Task: estimate the PBEsol result for a Hf dopant on an Y site (next to 5 P and 1 Se) in Y4P3Se (I4/mmm, #139) (1 out of 16).
Answer: ΔE_sub 1.25 eV